Simulation summary

WO2F* on W(110)
functional: rev-vdW-DF2
d_min(W_ads-W_surf): 2.60 angstrom
shortest O–W bond length between adsorbate and surface: 2.05 angstrom
intramolecular W–F bond length of the adsorbed species: 1.90 angstrom
longest tungsten-oxygen bond length in the adsorbate: 2.25 angstrom

non-crystalline SiO2 with 4.1 surface OH groups per square nanometer, reaction O-H* + Ru(tmm)(CO)3 → O-Ru(CO)3(tmm·H)* (Ru(tmm)(CO)3 = tricarbonyl(trimethylenemethane)ruthenium) at a full inhibitor layer of CF3COOH (bound by CF3COOH + OH* → C2O2F3* + H2O; 3.4 per nm²), 1.45 nm² of surface per supercell
functional: optB88-vdW//r2SCAN+rVV10
remark: not checked against measurements; a higher saddle may lie on the way; from a constrained structure, not a true saddle; one patch of a glass that a learned potential made; the slab has a lower form
transition-state level, with the zero of energy at the separated reactants: 1.05 eV
activation energy from the adsorbed state: 1.82 eV
ΔE_TS, inhibited minus uninhibited surface, each at its best site: 1.15 eV

monoclinic HfO2(010) between TiN(001) electrodes with 3.7 more O per nm², O atom (bonded to 3 Hf at 2.02 to 2.16 Å; 2.7 Å from the defect's centre; 4.4 Å into the monoclinic HfO2(010) from the electrode's outer plane) at C on O's site (2.2 Å into the monoclinic HfO2(010) from the electrode's outer plane) in a stack
functional: LAK ΔSCF on r2SCAN geometries
remark: atoms' shifts narrowly missed their lab check; one small model of the interface; the shift's zero is unsure by a few tenths of an eV
ΔE_B(O 1s) with respect to the mean E_B 3 to 5.5 Å from the metal in monoclinic HfO2(010) without the defect: -0.66 eV

gas-phase ion-pair formation e⁻ + SnH2(iPr) → SnH(iPr)⁺ + H⁻ + e⁻
functional: r2SCAN-D4//ωB97X-D3(BJ)
remark: not checked against measurements
reaction threshold energy from thermochemistry at 0 K: 8.88 eV

Si(111):H with one H per top Si, etch step (*Si)Si(OH)3 + HF(g) → *SiH + SiF(OH)3(g) (HF breaking the last Si-Si back bond; once the site has reacted with 2 H2O), periodic surface cell, 1.15 nm² in area
functional: ωB97M-V//r2SCAN+rVV10
remark: not checked against measurements
binding energy of the reactant on the surface before reaction (negative if bound): -0.50 eV
ΔE_rxn (separated reactants → separated products): -1.79 eV
energy of the adsorbed products relative to the separated reactants, before desorption: -2.23 eV
product desorption energy: 0.43 eV

lone Mn ad-atom on Cu(111), unreacted with the surface
functional: PBEsol
remark: the same calculation in r2SCAN+rVV10 missed its lab check
energy released on adsorbing a free atom from vacuum (positive if exothermic): 2.85 eV

otherwise clean Ge(001)-2×1 with its in-plane lattice constant strained by +1.5%, reaction H* + H* → H2(g) (recombinative desorption) at neighbouring atoms of two dimers in one row (Ge-H and Ge-H), slab model with a 2.64 nm² lateral cell
functional: transition-state theory on r2SCAN+rVV10
remark: this method missed its lab check on barriers
log k (base 10, s⁻¹), 300 °C: 0.2
log k (base 10, s⁻¹), 400 °C: 2.2
log k (base 10, s⁻¹), 500 °C: 3.6

copper dialuminide (CuAl2) (space group I4/mcm, No. 140), migration of the B interstitial, highest-lying saddle-point configuration for boron migration in the [001] direction, with 4 Al and 2 Cu beside the migrating atom
functional: r2SCAN
lower local-mode energy ħω_⊥ of boron transverse to the path (frozen host): 62 meV
higher B vibrational frequency ħω normal to the jump path in a rigid host lattice: 76 meV